Computed values

## trigonal strontium cadmium phosphide (SrCd2P2) [P-3m1]
DFT-PBEsol results
formation energy: -0.61 eV per atom